DFT results

- Ti₂TaNbAl₁₀Hg₂ (P4mm), middle impurity pair: DFT-PBEsol density of states N(E) averaged over approximately EF ± 0.4 eV 0.540 states/eV per atom, energy change ΔE on forming the pair from isolated defects -0.535 eV
- Li₂UF₈ (I4/mmm): HISS atomic volume 12 Å³ per atom
- CeS₂(100) (P4/nmm), 12.0 Å thick film: DFT-HSE06 (remark: doubtful: this k-mesh is coarse for a metal) ionization potential 6.9 eV
- ScRu₆P₄ (P6̄m2), Ru_P× (6-fold site), 33-site supercell: DFT-r2SCAN mean outward relaxation of the nearest neighbours around the defect 0.047 Å, greatest distance moved by any host atom 0.091 Å
- BaPtZn3 (I4mm), (100) surface, 6.6 Å film: DFT (LDA) electron work function 2.8 eV
- Ra₂ZrSnO₆ (Fm3̄m), V_Zr×, vs. pure elements, 40 atoms/cell: rev-vdW-DF2 (remark: doubtful: it includes the strain energy of another functional's geometry) defect formation energy 16.3 eV
- ZrI₂, sheet: sX-LDA ionization potential 4.4 eV
- Ag₃Ga₂ (R3̄): HISS calculated bandgap energy 0.0 eV
- Sc₃GaO (P6₃/mmc), In_Ga, 1 of 6 replaced: DFT-HSE06 density of states N(E) averaged over approximately EF ± 0.4 eV 0.672 states/eV per atom
- HfPt₃Pd₄ (C2/m), Ti_Hf, 1 of 4 replaced: HSE12 density of states N(E) averaged over approximately EF ± 0.4 eV 0.459 states/eV per atom
- AgZn₄(110) (C2/m), 10.5 Å thick film: DFT (LDA) electron work function 4.3 eV
- Y₂Pt₄InGa (P3̄m1), Zn_Pt (next to 3 Ga, 4 Pt and 4 Y), 25% Zn doping: DFT-PBEsol density of states N(E) averaged over approximately EF ± 0.4 eV 0.429 states/eV per atom
- Pd₅Cu₃ (Cmmm), Au_Cu (next to 2 Cu and 10 Pd), 1 of 12 replaced: DFT-r2SCAN energy of substitution 0.1 eV
- NiAu5, (100) film, about 13 Å thick ({100} on the underlying tetragonal axes), with Cu for the outermost Au: DFT-PBEsol electron work function 4.7 eV
- D019 MoIr₃: DFT-r2SCAN lattice constant a 5.511 Å, unit-cell edge length c 4.396 Å [measured: a = 5.487, c = 4.385 Å (MgCd3 type)]
- Zr3Al2O (P4132): WC (remark: doubtful: it includes the strain energy of another functional's geometry) formation energy -1.3 eV/atom
- VWMoMn (F4̄3m), Sb_V, 1 of 8 replaced: DFT-r2SCAN (remark: doubtful: the moment doesn't fit the electron count, so bands are partly filled on this k-mesh) calculated HOMO-LUMO gap 0.000 eV
- VMo6 (R-3m), neutral V vacancy, 28-atom cell: r2SCAN+D3(BJ) density of states N(E) averaged over approximately EF ± 0.4 eV 0.614 states/eV per atom
- BaYNO (Pca2₁): SevenNet-0+D3(BJ) (machine-learned potential) lowest zone-center optical phonon frequency (negative if imaginary) 53.36 cm-1
- Y₆SiTe₃S₂ (C2/m), Si_Te× (site 2 of 2), 36-site supercell: r2SCAN+SOC density of states N(E) averaged over approximately EF ± 0.4 eV 0.350 states/eV per atom
- ZrAu₆Ag (C2/m), V_Zr×, vs. pure elements, 32 atoms/cell: DFT-r2SCAN defect formation energy 2.7 eV
- BaPo (Fm-3m), Cs substituting for Ba, 1 in 16: DFT-r2SCAN lattice constant a 7.231 Å, mean distance between the dopant and its 6 nearest neighbours 3.743 Å, volume change per atom 1.223 %
- BaCuSn (P6̄m2), Co_Cu, 1 of 8 replaced: DFT-PBEsol lattice constant a 4.450 Å, unit-cell edge length c 5.035 Å, mean distance between the dopant and its 3 nearest neighbours 2.502 Å, volume change per atom -0.493 %
- WO2 (Fm-3m), (111) surface, 14.1 Å film: HSE12s electron work function 3.6 eV [measured: WO2 (P21/c): work function 4.95 eV]